Calculated properties

We ran PBEsol on the magnesium metasilicate(100) surface (space group C2/m) (15.5 Å slab) and found that its average distance from each atom to its closest neighbor is 1.775 angstrom, its slab thickness d between the centres of the outermost atoms is 14.41 angstrom and its minimum distance between any two atoms is 1.624 angstrom. When a two-dimensional crystal of FeNbSe4 (space group Cm) (5-layer-thick film) is calculated with PBE+D3(BJ) (remark: doubtful), the average distance from each atom to its closest neighbor is 2.439 angstrom, the geometric thickness (center to center of the outermost atoms) is 28.40 angstrom and the mean interlayer distance is 6.249 angstrom. We ran PBEsol on the ordered Hf0.25Zr0.75(0001) surface (space group P63/mmc) (10.2 Å slab) and found that its average distance from each atom to its closest neighbor is 3.008 angstrom, its slab thickness d between the centres of the outermost atoms is 7.454 angstrom and its minimum distance between any two atoms is 3.007 angstrom. We ran PBEsol on a (110) surface slab of zinc(II) oxide (thickness ~9 Å, Fe replacing the outermost Zn atoms) and found that its average distance from each atom to its closest neighbor is 2.069 angstrom, its geometric thickness (center to center of the outermost atoms) is 7.482 angstrom and its dNN between a substituted site and the rest of the film is 2.070 angstrom. When a two-dimensional crystal of zirconium monobromide (space group R-3m) (2-layer-thick film) is calculated with PBE+D3(BJ), the average distance from each atom to its closest neighbor is 2.765 angstrom, the geometric thickness (center to center of the outermost atoms) is 15.47 angstrom and the mean interlayer distance is 9.346 angstrom. When the ordered Hf0.75Ti0.25C(11-20) surface (space group R-3m) (4.8 Å slab) is calculated with LDA, the average distance from each atom to its closest neighbor is 2.180 angstrom, the slab thickness d between the centres of the outermost atoms is 3.140 angstrom and the minimum distance between any two atoms is 2.103 angstrom. When a two-dimensional crystal of MoSTe (space group P3m1) (1L) is calculated with PBE+D3(BJ), the average distance from each atom to its closest neighbor is 2.517 angstrom, the geometric thickness (center to center of the outermost atoms) is 3.389 angstrom and the cell length a is 3.321 angstrom. We ran PBE on the Rh3Ni2(100) surface (space group C2/m) (7.5 Å slab) and found that its average distance from each atom to its closest neighbor is 2.538 angstrom, its slab thickness d between the centres of the outermost atoms is 6.493 angstrom and its minimum distance between any two atoms is 2.512 angstrom.